According to r²SCAN+U, AcMn3Cr4O12 (Im-3, No. 204) has a separation of the two highest valence bands in the VBM spin channel of 0.00 eV. At the r²SCAN+rVV10 level, TlGa2Cl8 (C2/m) shows a separation of the two highest valence bands in the VBM spin channel of 1.05 eV. According to r²SCAN+U, CaMn2F6 (P42/mnm, No. 136) has a separation of the two highest valence bands in the VBM spin channel of 0.00 eV. At the r²SCAN+U level, Sr2Co2O5 (C2) shows a separation of the two highest valence bands in the VBM spin channel of 0.27 eV. At the r²SCAN+U level, hollandite-type MnO2 shows a separation of the two highest valence bands in the VBM spin channel of 0.28 eV. At the r2SCAN meta-GGA level, YPuO5 (C2/c, No. 15) shows a separation of the two highest valence bands in the VBM spin channel of 0.00 eV. At the r²SCAN+U level, Fe(NH3)2PO4 (Pnma) shows a separation of the two highest valence bands in the VBM spin channel of 0.00 eV. At the r²SCAN+rVV10 level, Rb2Nd2PaSe6 (C2/m, No. 12) shows a separation of the two highest valence bands in the VBM spin channel of 1.78 eV and an energy distance to the opposite-spin VBM of 1.78 eV. According to r²SCAN+rVV10, AgGa4Te7 (Pmn21, No. 31) has a separation of the two highest valence bands in the VBM spin channel of 0.02 eV. At the r2SCAN meta-GGA level, RaGd2PtO5 (P4/mbm, No. 127) shows a separation of the two highest valence bands in the VBM spin channel of 0.00 eV. According to r²SCAN+rVV10, Pu3TeCl7 (P3m1, No. 156) has a separation of the two highest valence bands in the VBM spin channel of 0.00 eV and an energy distance to the opposite-spin VBM of 0.94 eV. At the r2SCAN meta-GGA level, LiGdNiGe (F-43m, No. 216) shows a separation of the two highest valence bands in the VBM spin channel of 0.11 eV. According to r²SCAN+rVV10, Tl2AgBr3Cl (Amm2, No. 38) has a separation of the two highest valence bands in the VBM spin channel of 0.25 eV. At the r2SCAN meta-GGA level, Ca2GdRuO6 (Pc) shows a separation of the two highest valence bands in the VBM spin channel of 0.05 eV. According to r²SCAN+U, CsCoInF6 (Imma, No. 74) has a separation of the two highest valence bands in the VBM spin channel of 0.13 eV. According to r²SCAN+U, RaSrBiFeO6 (F-43m) has a separation of the two highest valence bands in the VBM spin channel of 0.54 eV. At the r²SCAN+U level, Co3(BO3)(PO4) (Cm, No. 8) shows a separation of the two highest valence bands in the VBM spin channel of 0.00 eV. According to r²SCAN+rVV10, C16H20MnN6O8 (P-1, No. 2) has a separation of the two highest valence bands in the VBM spin channel of 0.26 eV and an energy distance to the opposite-spin VBM of 1.07 eV. At the r²SCAN+U level, CoPdPt2O6 (Cmmm, No. 65) shows a separation of the two highest valence bands in the VBM spin channel of 0.47 eV. According to r2SCAN meta-GGA, KNaPuF6 (P-31c) has a separation of the two highest valence bands in the VBM spin channel of 0.00 eV and an energy distance to the opposite-spin VBM of 2.76 eV. At the r²SCAN+rVV10 level, RhH2Cl6 (C2/c, No. 15) shows a separation of the two highest valence bands in the VBM spin channel of 0.09 eV. According to r²SCAN+U, NaCrTi2O6 (C2/c, No. 15) has a separation of the two highest valence bands in the VBM spin channel of 0.00 eV. At the r²SCAN+U level, GaSnMoO6 (P42nm, No. 102) shows a separation of the two highest valence bands in the VBM spin channel of 0.49 eV. At the r2SCAN meta-GGA level, EuB5O7F3 (Cmc21) shows a separation of the two highest valence bands in the VBM spin channel of 0.00 eV. At the r2SCAN meta-GGA level, Lu5Ru2O12 (C2/m, No. 12) shows a separation of the two highest valence bands in the VBM spin channel of 0.30 eV. According to r²SCAN+rVV10, Rb2U2SnTe6 (C2/m, No. 12) has a separation of the two highest valence bands in the VBM spin channel of 0.00 eV. According to r2SCAN meta-GGA, Ba2EuPuO6 (P21/c, No. 14) has a separation of the two highest valence bands in the VBM spin channel of 0.00 eV. At the r2SCAN meta-GGA level, PdZrF6 (R-3, No. 148) shows a separation of the two highest valence bands in the VBM spin channel of 0.00 eV. According to r²SCAN+U, Co2Fe3W(PO4)6 (R3) has a separation of the two highest valence bands in the VBM spin channel of 0.90 eV and an energy distance to the opposite-spin VBM of 0.83 eV. According to r²SCAN+U, CaWBO5 (C2/c, No. 15) has a separation of the two highest valence bands in the VBM spin channel of 0.00 eV. According to r²SCAN+U, Mg3FeO4 (P21/m) has a separation of the two highest valence bands in the VBM spin channel of 0.00 eV. According to r2SCAN meta-GGA, NiIn2S4 (Imma) has a separation of the two highest valence bands in the VBM spin channel of 0.00 eV.